Calculated properties

CsScO2 (space group P4/nmm) by r2SCAN-L => energy of formation -2.83 eV/atom
LaHfPt2Ge2 (space group P-3m1, trigonal) by rev-vdW-DF2 => energy of formation -1.02 eV/atom
Zn2SnO4 (space group Cmmm, orthorhombic) by r2SCAN-L => energy of formation -1.64 eV/atom
CaMgAgEu (space group F-43m, cubic) by SOGGA (remark: not the ground state) => energy of formation -0.12 eV/atom
Cs4Sr4AsPBi2 (space group I4mm) by HSE06 => energy of formation -0.83 eV/atom
Mg3Zn2Te5 (space group I-4m2) by PET-MAD-S 1.6 (machine-learned potential) => energy of formation -0.88 eV/atom
GaAlNAs (space group P3m1, trigonal) by r2SCAN => energy of formation -0.47 eV/atom
Al4P3Bi (space group R3m, rhombohedral) by r2SCAN => energy of formation -0.46 eV/atom
TiV3Mo2Ru2N4 (space group C2, monoclinic) by TPSS (remark: doubtful: it includes the strain energy of another functional's geometry) => energy of formation -0.51 eV/atom
In3P2Sb (space group I-4m2, tetragonal) by TM => energy of formation -0.08 eV/atom
AgHg2GaS4 (space group I-42m, tetragonal) by PET-OMAD-S (machine-learned potential) => energy of formation -0.36 eV/atom
CuInSSe (space group Cc) by PBEsol => energy of formation -0.46 eV/atom